First-principles data

Ti3Hf2CN4 (space group R3m) by PBEsol => DOS within ~0.4 eV of E_F 0.344 states/eV per atom